YSnSe [I4/mmm] by DFT-HSE06 => computed band gap with SOC 0.00 eV
CsCmGeS4 [P212121] by r²SCAN+rVV10 => computed band gap with SOC 2.76 eV
KNbPdTe3 [No. 11] by DFT-HSE06 => computed band gap with SOC 0.00 eV
Ir2PtZn6 [P6/mmm] by DFT-r2SCAN => computed band gap with SOC 0.00 eV
Ca3Pt4Si2 [No. 12] by DFT-r2SCAN => computed band gap with SOC 0.00 eV
Tl4Tb3YS8 [No. 166] by DFT-HSE06 (remark: 4f levels left out) => computed band gap with SOC 1.97 eV
IrNb3S6 [No. 182] by DFT-r2SCAN => computed band gap with SOC 0.00 eV
ScSnTe3 [P21/m] by DFT-HSE06 => computed band gap with SOC 0.00 eV
Mg14CdZnO16 [P4/mmm] by DFT-HSE06 => computed band gap with SOC 4.55 eV
La6IrIn2 [No. 189] by DFT-r2SCAN => computed band gap with SOC 0.00 eV
Ba2In5Sn3 [No. 72] by DFT-r2SCAN => computed band gap with SOC 0.00 eV
BiZrS2 [No. 15] by DFT-r2SCAN => computed band gap with SOC 0.00 eV
SrAu8Zn4 [I4/mmm] by DFT-r2SCAN => computed band gap with SOC 0.00 eV
Sr2PtZn3Al4 [No. 115] by DFT-r2SCAN => computed band gap with SOC 0.00 eV
LaYSbAs [R3m] by DFT-HSE06 => computed band gap with SOC 0.00 eV
Ti3WNi2 [No. 123] by DFT-r2SCAN => computed band gap with SOC 0.00 eV
La4ZnTe3 [No. 65] by r²SCAN+rVV10 => computed band gap with SOC 0.00 eV
BaFeIrP2 [No. 119] by DFT-r2SCAN => computed band gap with SOC 0.00 eV
SrMg2Pt3 [No. 191] by DFT-r2SCAN => computed band gap with SOC 0.00 eV
Mg8PtSn2 [Immm] by DFT-r2SCAN => computed band gap with SOC 0.00 eV
Hf3Zr3CoSb2 [No. 189] by DFT-r2SCAN => computed band gap with SOC 0.00 eV
Ba2AgZrTe5 [No. 36] by r²SCAN+rVV10 => computed band gap with SOC 0.00 eV
Li3NpSn2Se6 [No. 12] by DFT-r2SCAN => computed band gap with SOC 0.00 eV
WMn3Pt12 [No. 123] by DFT-r2SCAN => computed band gap with SOC 0.00 eV